First-principles data

Q: What does r²SCAN+SOC give for a (100)-oriented V₂HfP surface in Cmcm (5.0 Å film) (remark: doubtful: it includes the strain energy of another functional's geometry)?
A: The specific surface energy is 2.78 J/m^2.

Q: What does HSE06 hybrid DFT give for a neutral Mo-site vacancy (V_Mo) (14-fold site) in Cr₃Mo₄ in P6/mmm (28-atom cell, Cr-rich) (remark: doubtful: it includes the strain energy of another functional's geometry)?
A: The formation enthalpy is 3.77 eV.

Q: What does DFT (PBEsol) give for Zn substituting for Ga in Ga2Se2Te in I41md (1 in 16) (remark: doubtful)?
A: The total spin moment per cell is 0.496 μ_B and the max. atomic spin moment m_s is 0.097 μ_B.

Q: What does DFT (PBEsol) give for a (010)-oriented HPbOI surface in Pnma (8.3 Å film)?
A: The specific surface energy is 0.26 J/m^2.

Task: estimate the r2SCAN meta-GGA result for P incorporated on the N sublattice (P_N) (site 3 of 3) in ordered Sr₀.₅Ca₀.₅TiN₂ in P4mm (1 in 16).
Answer: cell parameter along the c axis 7.631 Å, ⟨d_NN⟩ (dopant site, 4-fold coordination) 2.358 Å and atomic volume change ΔΩ/Ω_0 3.875 %

Task: estimate the DFT-LDA result for Li₂KSb in Pmmn.
Answer: formation enthalpy -0.63 eV per atom

Q: What does DFT-LDA give for Ag incorporated on the Ti sublattice (Ag_Ti) in anatase titanium dioxide in I4₁/amd (1 in 10)?
A: The calculated widest band gap in the vicinity of the Fermi level is 1.011 eV and the calculated occupied-unoccupied gap is 0.203 eV.
As measured, undoped TiO2 (anatase, I41/amd) has a band gap of 3.2 eV (bulk value).

Task: estimate the TPSSh result for a neutral Ga-site vacancy (V_Ga) (site 2 of 2) in Ga₆InP₇ in R3 (28-atom cell) (remark: doubtful: the moment doesn't fit the electron count, so bands are partly filled on this k-mesh).
Answer: calculated widest band gap in the vicinity of the Fermi level 1.384 eV, calculated occupied-unoccupied gap 0.000 eV, total spin moment per cell 1.75 μ_B and max. atomic spin moment m_s 0.271 μ_B